Simulation summary

Cs2CeS3 [Cmcm] by r2SCAN+rVV10 → hydrostatic pressure coefficient of the energy gap 15.0 meV/GPa, calculated change in band gap per unit volumetric strain -0.32 eV, calculated logarithmic volume derivative of the minimum direct bandgap -0.29 eV, bulk modulus under hydrostatic loading 21.2 GPa
SnTa3(PO4)6 [R3] by DFT-r2SCAN → hydrostatic pressure coefficient of the energy gap 24.7 meV/GPa, calculated change in band gap per unit volumetric strain -1.59 eV, calculated logarithmic volume derivative of the minimum direct bandgap -1.64 eV, bulk modulus under hydrostatic loading 64.5 GPa
NiTiO3 [P1] by r2SCAN+U → hydrostatic pressure coefficient of the energy gap -12.1 meV/GPa, calculated change in band gap per unit volumetric strain 2.40 eV, calculated logarithmic volume derivative of the minimum direct bandgap 1.93 eV, volume dependence of the magnetic moment, ∂ln m/∂ln V 0.03, bulk modulus under hydrostatic loading 199 GPa
BaMgCoF6 [C2/c] by r2SCAN+U → hydrostatic pressure coefficient of the energy gap -10.5 meV/GPa, calculated change in band gap per unit volumetric strain 0.69 eV, calculated logarithmic volume derivative of the minimum direct bandgap 0.72 eV, volume dependence of the magnetic moment, ∂ln m/∂ln V -0.01, bulk modulus under hydrostatic loading 65.8 GPa
ZnHfF6 [R-3] by DFT-r2SCAN → hydrostatic pressure coefficient of the energy gap 18.4 meV/GPa, calculated change in band gap per unit volumetric strain -0.17 eV, calculated logarithmic volume derivative of the minimum direct bandgap 0.83 eV, bulk modulus under hydrostatic loading 9.3 GPa
Na2HPO3 [P21/c] by DFT-r2SCAN → hydrostatic pressure coefficient of the energy gap 144 meV/GPa, calculated change in band gap per unit volumetric strain -4.98 eV, calculated logarithmic volume derivative of the minimum direct bandgap -5.57 eV, bulk modulus under hydrostatic loading 34.5 GPa
Zn3N2 [Ia-3] by DFT-r2SCAN → hydrostatic pressure coefficient of the energy gap 22.6 meV/GPa, calculated change in band gap per unit volumetric strain -3.44 eV, calculated logarithmic volume derivative of the minimum direct bandgap -3.44 eV, bulk modulus under hydrostatic loading 152 GPa
GaRhO3 [R-3] by DFT-r2SCAN → hydrostatic pressure coefficient of the energy gap 14.1 meV/GPa, calculated change in band gap per unit volumetric strain -3.31 eV, calculated logarithmic volume derivative of the minimum direct bandgap -3.35 eV, bulk modulus under hydrostatic loading 235 GPa
BaSm2S4 [Pnma] by r2SCAN+rVV10 (remark: 4f levels left out) → hydrostatic pressure coefficient of the energy gap -58.9 meV/GPa, calculated change in band gap per unit volumetric strain 3.03 eV, calculated logarithmic volume derivative of the minimum direct bandgap 3.03 eV, bulk modulus under hydrostatic loading 51.5 GPa
Na4MgSi2Se6 [C2] by DFT-r2SCAN → hydrostatic pressure coefficient of the energy gap 28.9 meV/GPa, calculated change in band gap per unit volumetric strain -0.91 eV, bulk modulus under hydrostatic loading 31.3 GPa
Hg2ZnS3 [Cmc21] by DFT-r2SCAN → hydrostatic pressure coefficient of the energy gap 32.6 meV/GPa, calculated change in band gap per unit volumetric strain -2.10 eV, calculated logarithmic volume derivative of the minimum direct bandgap -2.10 eV, bulk modulus under hydrostatic loading 64.4 GPa
K3PO3S [R3c] by DFT-r2SCAN → hydrostatic pressure coefficient of the energy gap 158 meV/GPa, calculated change in band gap per unit volumetric strain -4.87 eV, calculated logarithmic volume derivative of the minimum direct bandgap -4.87 eV, bulk modulus under hydrostatic loading 30.8 GPa
AuGaO2 [P63/mmc] by DFT-r2SCAN → hydrostatic pressure coefficient of the energy gap 12.1 meV/GPa, calculated change in band gap per unit volumetric strain -2.10 eV, calculated logarithmic volume derivative of the minimum direct bandgap -4.57 eV, bulk modulus under hydrostatic loading 173 GPa
SrScF5 [Immm] by DFT-r2SCAN → hydrostatic pressure coefficient of the energy gap 56.3 meV/GPa, calculated change in band gap per unit volumetric strain -3.64 eV, calculated logarithmic volume derivative of the minimum direct bandgap -3.64 eV, bulk modulus under hydrostatic loading 64.7 GPa
ZrGeF6 [Cmme] by r2SCAN+rVV10 → hydrostatic pressure coefficient of the energy gap -98.5 meV/GPa, calculated change in band gap per unit volumetric strain 3.44 eV, calculated logarithmic volume derivative of the minimum direct bandgap 3.44 eV, bulk modulus under hydrostatic loading 34.9 GPa
CuMgMn3O8 [Cm] by r2SCAN+U → hydrostatic pressure coefficient of the energy gap 3.2 meV/GPa, calculated change in band gap per unit volumetric strain -0.42 eV, calculated logarithmic volume derivative of the minimum direct bandgap -0.77 eV, volume dependence of the magnetic moment, ∂ln m/∂ln V 0.51, bulk modulus under hydrostatic loading 133 GPa
Sr5O4 [I4/m] by DFT-r2SCAN → hydrostatic pressure coefficient of the energy gap -52.5 meV/GPa, calculated change in band gap per unit volumetric strain 3.52 eV, calculated logarithmic volume derivative of the minimum direct bandgap 0.43 eV, bulk modulus under hydrostatic loading 66.9 GPa
LiMoO2(AsO4) [Pna21] by DFT-r2SCAN → hydrostatic pressure coefficient of the energy gap 32.3 meV/GPa, calculated change in band gap per unit volumetric strain -2.41 eV, calculated logarithmic volume derivative of the minimum direct bandgap -2.05 eV, bulk modulus under hydrostatic loading 74.4 GPa
FePtSb6 [C2/m] by r2SCAN+rVV10 → hydrostatic pressure coefficient of the energy gap 39.5 meV/GPa, calculated change in band gap per unit volumetric strain -3.88 eV, calculated logarithmic volume derivative of the minimum direct bandgap -3.88 eV, bulk modulus under hydrostatic loading 98.2 GPa
In(TeO3)Br [P21/c] by r2SCAN+rVV10 → hydrostatic pressure coefficient of the energy gap -5.8 meV/GPa, calculated change in band gap per unit volumetric strain 0.22 eV, calculated logarithmic volume derivative of the minimum direct bandgap 0.96 eV, bulk modulus under hydrostatic loading 38.0 GPa
C15H9N [Fdd2] by r2SCAN+rVV10 → hydrostatic pressure coefficient of the energy gap -222 meV/GPa, calculated change in band gap per unit volumetric strain 2.40 eV, calculated logarithmic volume derivative of the minimum direct bandgap 0.74 eV, bulk modulus under hydrostatic loading 10.8 GPa
Tl2TeO3 [P21/c] by r2SCAN+rVV10 → hydrostatic pressure coefficient of the energy gap -99.3 meV/GPa, calculated change in band gap per unit volumetric strain 2.49 eV, calculated logarithmic volume derivative of the minimum direct bandgap 2.83 eV, bulk modulus under hydrostatic loading 25.1 GPa
Rb2Pb(SeO4)2 [R-3m] by DFT-r2SCAN → hydrostatic pressure coefficient of the energy gap 52.4 meV/GPa, calculated change in band gap per unit volumetric strain -2.22 eV, bulk modulus under hydrostatic loading 42.4 GPa
CaMgVO4F [C2/c] by DFT-r2SCAN → hydrostatic pressure coefficient of the energy gap 4.0 meV/GPa, calculated change in band gap per unit volumetric strain -0.34 eV, calculated logarithmic volume derivative of the minimum direct bandgap -0.84 eV, bulk modulus under hydrostatic loading 85.5 GPa